Simulation summary

r2SCAN+rVV10 predicts that the 119Sn Mössbauer spectrum of K2HgSnTe4 (space group I-42m) has an isomer shift against CaSnO3 or SnO2 (Sn) of 1.86 mm/s, a quadrupole splitting (Sn) of 0.08 mm/s, a field gradient Vzz (Sn) of -0.95 ×10²¹ V/m² and a field gradient's asymmetry (Sn) of 0.00.
r2SCAN meta-GGA gives the 119Sn Mössbauer effect in Pr2SnS5 (space group #55) an isomer shift against CaSnO3 or SnO2 (Sn) of 1.23 mm/s, a quadrupole splitting (Sn) of -0.31 mm/s, a field gradient Vzz (Sn) of 3.70 ×10²¹ V/m² and a field gradient's asymmetry (Sn) of 0.20.
r2SCAN meta-GGA gives the 119Sn Mössbauer effect in Ca2Zn6Sn3 (space group #189) an isomer shift against CaSnO3 or SnO2 (Sn) of 1.81 mm/s, a quadrupole splitting (Sn) of 0.54 mm/s, a field gradient Vzz (Sn) of -6.02 ×10²¹ V/m² and a field gradient's asymmetry (Sn) of 0.75.
r2SCAN meta-GGA predicts that the 119Sn Mössbauer effect in Ag4Au5Sn (space group #123) has an isomer shift against CaSnO3 or SnO2 (Sn) of 2.57 mm/s, a quadrupole splitting (Sn) of 0.53 mm/s, a field gradient Vzz (Sn) of -6.41 ×10²¹ V/m² and a field gradient's asymmetry (Sn) of 0.00.
r2SCAN+rVV10 gives the 119Sn Mössbauer effect in Ba2PdSn (space group #160) an isomer shift against CaSnO3 or SnO2 (Sn) of 1.91 mm/s, a quadrupole splitting (Sn) of 0.16 mm/s, a field gradient Vzz (Sn) of -1.93 ×10²¹ V/m² and a field gradient's asymmetry (Sn) of 0.00.
r2SCAN meta-GGA predicts that the 119Sn Mössbauer effect in Cu5Sn (space group #65) has an isomer shift against CaSnO3 or SnO2 (Sn) of 1.58 mm/s, a quadrupole splitting (Sn) of -0.20 mm/s, a field gradient Vzz (Sn) of 2.21 ×10²¹ V/m² and a field gradient's asymmetry (Sn) of 0.65.
r2SCAN meta-GGA gives the 119Sn Mössbauer effect in SrLa2Sn2 (space group #127) an isomer shift against CaSnO3 or SnO2 (Sn) of 1.94 mm/s, a quadrupole splitting (Sn) of -0.88 mm/s, a field gradient Vzz (Sn) of 9.48 ×10²¹ V/m² and a field gradient's asymmetry (Sn) of 0.87.
r2SCAN meta-GGA predicts that the 119Sn Mössbauer effect in Mg4In5Sn (space group #123) has an isomer shift against CaSnO3 or SnO2 (Sn) of 2.93 mm/s, a quadrupole splitting (Sn) of -0.23 mm/s, a field gradient Vzz (Sn) of 2.73 ×10²¹ V/m² and a field gradient's asymmetry (Sn) of 0.00.